We ran ωB97M-V/SMD//B3LYP-D4 on the wet-etch reaction in which aqueous F⁻ breaks the Si-Si bond of silicon modeled as a Si(SiH3)(OH)2-SiH3 cluster (no further explicit waters, etchant at 1 mol/L, associative path) (remark: this method missed its lab check; with so few waters the barrier may be far off) and found that its gas-phase electronic contribution to the activation free energy at 25 °C is -39.6 kJ/mol, its implicit-solvent correction to the activation free energy at 25 °C is 42.7 kJ/mol, its ΔZPE term of the free-energy barrier ΔG‡ at 25 °C is 6.9 kJ/mol, its thermal enthalpy correction to ΔG‡ (excluding ZPE) at 25 °C is -2.8 kJ/mol and its −TΔS‡ at 25 °C is 7.3 kJ/mol.

We ran r2SCAN ΔSCF on r2SCAN+rVV10 geometries on a surface N atom (bonded to 2 Si, and to C of the adsorbate; 0.2 Å below the adsorbate-free surface's top heavy atom; one of 3 alike) beside intact adsorbed W(CO)6 on clean β-Si3N4(0001) surface (coverage 0.67 per nm²) (remark: its lab check passed, but had no case like this; the surface is metastable, as it has a lower form) and found that its binding energy E_b of the nitrogen 1s level with respect to the vacuum level of the surface without adsorbates (calibrated to one measured line) is 403.45 eV, its N 1s BE shift from the substrate signal is 0.81 eV, its N 1s initial-state shift vs. the substrate line is 1.04 eV and its N 1s final-state shift vs. the substrate line is -0.23 eV.